crystal, space group, system, theory, remark, result
tetragonal ZnMgSe2, No. 115, "substitutional iron on the zinc site, chemically ordered alloy", DFT-HSE06, this method missed its lab check on levels, "PL FWHM (300 K, electron capture, initial charge +1) 0.32 eV"
amorphous In-Ga-Zn-O (In:Ga:Zn = 1:4:1), -, "Zn atom (bonded to 5 O; to 4 O without the defect; 2.73 Å from the defect) at interstitial H (charge -1; as a hydroxyl; nearest metals Ga at 2.5 Å, Zn at 2.5 Å, Ga at 2.5 Å, Ga at 2.5 Å and Ga at 2.7 Å)", HSE06 on r2SCAN geometries, "such values missed their lab check; a learned potential made the glass; metals trap two of the electrons, and in HSE06 such forms are almost never as stable as charge +1; includes a lasting rearrangement of the glass; the sign means little, as η is near 1", C_Q(⁶⁷Zn) -25.4 MHz
cubic Si (silicon), No. 227, "brittle cleavage on a (111) plane containing an interstitial copper layer, copper sheet concentration 1.95/nm², equivalent to 1 in every 4 primitive planar cells, neutral supercell, split at an interlayer distance of 2.36 Å", DFT-r2SCAN, "not checked against measurements; may depend on the slab's thickness; less certain, as the guest may lift the face's reconstruction", "E_seg per Cu atom (bulk → relaxed cleavage surface, negative values weaken cohesion) -1.48 eV; relative change in relaxed W_sep vs. the pure crystal -15.3 %"
aminated monoclinic HfO2(001) covered with bridging NH2 (3.8 per nm²) and bridging OH (3.8 per nm²), -, "band of the antisymmetric C-H stretch of CH3 bonded to Si (6 modes per cell) at the reacting site after the step N-H* + SiMe3(NMe2) → N-SiMe3* + HNMe2, 1.1 nm² per periodic cell", rev-vdW-DF2, the product may have lower forms, d_avg of the bonds involved in the stretching mode 1.103 Å
an In dangling bond (backed by two P and one O) with Si in place of the In near the interface of HfO2 on In-terminated InP(001), -, "1.0 Å into the InP from interface 2, the lower cation-terminated (001) face of InP against HfO2", HISS, one site in one model; shallow levels aren't counted, stable charge state q for E_F anywhere in the InP band gap 2 e
amorphous In-Ga-Zn-O (In:Ga:Zn = 2:3:1), -, "O atom (bonded to 2 In, 1 Ga and 1 Zn; 3.34 Å from the defect) at an O vacancy (charge +2; the missing O was bonded to 1 In, 2 Ga and 1 Zn; nearest metals In at 2.0 Å, Ga at 2.0 Å, Zn at 2.2 Å, Ga at 2.4 Å and Ga at 3.4 Å)", DFT-r2SCAN, such values missed their lab check; a learned potential made the glass; includes a lasting rearrangement of the glass, oxygen-17 quadrupolar coupling C_Q 4.78 MHz; η (EFG) 0.33
gaseous AgC10H17N2 in the saturated vapor over solid Ag4(C10H17N2)4 (C10H17N2 has SMILES CC1(C)CC2CC(C)(C)[N-]C2=N1), -, "molecular crystal, space group Fddd, 2 formula units per primitive cell, an ordered model of a disordered crystal", r2SCAN-D4//rev-vdW-DF2, "the same calculation in rev-vdW-DF2 missed its lab check on differences between like compounds; melting and decomposition are ignored; this method overstates metal-organics' vapor pressures, on average over tenfold", amount fraction at the temperature at which the equilibrium vapour pressure is 1 Torr 8.7e-15
the reaction CH2CHCHCH* + O* → CH2CHCCH* + OH* on Ir(100), -, -, rev-vdW-DF2, -, "d_TS(C-H), breaking bond 1.47 Å; forming H-O bond distance at the TS 1.24 Å; TS imaginary mode frequency with a frozen slab (absolute value) 1549 1/cm; net adsorbate charge at the transition state from Bader analysis -0.95 e; E_ZPE(TS) − E_ZPE(IS) -0.18 eV"
ZnSe (zinc selenide), -, "substitutional indium on the zinc site, defects of charge +1, ignoring scattering from mobile carriers", PBEsol (partly with r2SCAN force constants) + T-matrix and Boltzmann transport, the same calculation in r2SCAN missed its lab check on dopants that give free carriers; the defect's scattering is probably a little low, defect density required to reduce the lattice thermal conductivity by 10% at 300 K 7.9e+19 per cm³
reaction Zr(N(CH3)2)4* → Zr(N(CH3)2)3* + N(CH3)2* on Al-terminated D023-ZrAl3(110), -, -, r2SCAN+rVV10//rev-vdW-DF2, this method puts whole depositions too far uphill, ΔE_rxn (species adsorbed separately) -1.20 eV
Nb, Im-3m, "interstitial B, most stable site, B next to 6 Nb, B taken from α-rhombohedral B", r2SCAN+rVV10 on rescaled r2SCAN geometries, the same calculation in r2SCAN missed its lab check on heats of solution, solution energy without ZPE correction -0.03 eV
single-layer WSe2 with an amorphous Al2O3 overlayer, -, O atom (bonded to 2 Al at 1.74 to 1.84 Å with an angle of 106°; 0.0 Å from the defect's centre; 1.4 Å into the amorphous Al2O3 from the interface) at an O dangling bond (backed by one Al) (charge -1; 1.4 Å into the amorphous Al2O3 from the interface) in a stack, HSE06 ΔSCF on HSE06+D3(BJ) geometries, atoms' shifts narrowly missed their lab check; one small model of the interface; includes a wider rearrangement of the stack; a bond of the stack has broken, O 1s binding energy shift with respect to the same atom without the defect -2.02 eV
In cluster of 3 atoms on β-Si3N4(10-10) carrying 4.5 NH2/nm² and 4.5 NH/nm², -, lowest-energy 3D or upright configuration, r2SCAN+rVV10, may include a change of the surface itself, "d_min(In-In) in the cluster 2.84 Å; d_min(N_surf) 2.37 Å; Σq_Bader over the cluster atoms 0.02 e; Hirshfeld-partitioned net spin moment on the supported cluster 0.9 Bohr magnetons; adhesion energy of the cluster to the support, without cluster relaxation energy (positive = attractive) 1.46 eV"
β-gallium oxide, No. 12, "substitutional indium on the gallium site next to the gallium self-interstitial, ground-state configuration in each charge state", DD-r2SCAN, not checked against measurements, "lowest of the three principal elastic dipole components, charge +1, Fermi level pinned to the VBM (positive = lattice dilation) 30.2 eV; intermediate principal value of the elastic dipole tensor (positive = expansive) for charge state +1, Fermi level at the VBM 34.2 eV; largest principal elastic dipole component, q = +1, Fermi level referenced to and set at the VBM (positive sign for lattice dilation) 40.6 eV"
tetragonal TaAl3 (tantalum trialuminide), No. 139, "D0₂₂, shear (001)/[110], all other stress components relaxed", DFT-r2SCAN, past the first instability in r2SCAN, normal strain ε_n across the shear plane at γ = 21% 3.9 %; normal strain ε_n across the shear plane at γ = 24.5% 5.2 %; normal strain ε_n across the shear plane at γ = 28% 6.4 %; normal strain ε_n across the shear plane at γ = 31.5% 7.5 %; normal strain ε_n across the shear plane at γ = 35% 8.6 %
the gas-phase dissociative electron attachment e⁻ + SbCl2(NEtMe) → SbCl2 + NEtMe⁻, -, -, r2SCAN-D4//ωB97X-D3(BJ), not checked against measurements, thermodynamic threshold (T = 0 K) 1.66 eV
HfZrO4 (HZO), No. 2, "substitutional tungsten on the zirconium site, chemically ordered alloy", DFT-r2SCAN, the spin is unsure, number of singly occupied orbitals in the -2 charge state 0.0; number of singly occupied orbitals in the -3 charge state 1
the reaction SiClI* → SiCl* + I* on Si-terminated HfSi(210) (axes b < c < a), -, -, RPBE//rev-vdW-DF2, not checked against measurements, ΔE_rxn (species adsorbed separately) -0.24 eV
amorphous InGaZnO4, -, "Ga atom (bonded to 4 O; 3.02 Å from the defect) at interstitial H (charge -1; as a hydroxyl; nearest metals Ga at 2.6 Å, Ga at 2.7 Å, In at 2.9 Å, Ga at 3.0 Å and Ga at 3.4 Å)", HSE06 on r2SCAN geometries, "such values missed their lab check; a learned potential made the glass; metals trap two of the electrons, and in HSE06 such forms are almost never as stable as charge +1; includes a lasting rearrangement of the glass", nuclear quadrupole coupling constant C_Q of ⁷¹Ga -29.4 MHz
GaN in the NaCl (B1) structure containing 16.7% beryllium and 16.7% silicon on the metal sites, -, "zero pressure, one Ga32Be8Si8N48 SQS", DFT (LDA), the same calculation in r2SCAN+rVV10 missed its lab check, energy relative to the wurtzite phase 827.3 meV per formula unit
cubic Ta (tantalum), No. 229, interstitial chromium, optB86b-vdW on r2SCAN geometries, not checked against measurements, "dissolution energy of Cr, referenced to bulk Cr 3.69 eV"
"SiO2 (amorphous, 4.1 surface OH per nm²)", -, "C atom (in a molecule with no bond to the surface; bonded to 3 H and N) of intact adsorbed HNEtMe, surface concentration Γ = 0.69 nm⁻²", HSE06 ΔSCF on r2SCAN+rVV10 geometries, "its lab check passed, but had no case like this; one small patch, and a learned potential made the glass; the surface is metastable, as it has a lower form; at best metastable, as a reacted form is lower", BE(C 1s) relative to E_vac of the surface prior to adsorption (single-line experimental calibration) 291.44 eV
the gas-phase protolysis GeCl2(OCH3)2 + CH3OH → GeCl(OCH3)3 + HCl, -, -, PBE0-D3(BJ)//ωB97X-D3(BJ), the same calculation in ωB97M-V missed its lab check on activation energies, enthalpy of the singlet transition state relative to the separated reactants at 298 K 50.1 kJ/mol
clean monoclinic ZrO2(-111) surface, -, "Co atom (bonded to 7 C, and to Zr of the surface) of intact adsorbed CoCp(CO)2, surface concentration Γ = 0.75 nm⁻²", PBEsol ΔSCF on r2SCAN+rVV10 geometries, "its lab check passed, but had no case like this; its calibration, in a metal, may not carry over; less sure, as electrons probably drifted into a level that the hole pulls down; less sure for a transition metal in a compound", BE(Co 2p3/2) relative to E_vac of the surface prior to adsorption (single-line experimental calibration) 785.06 eV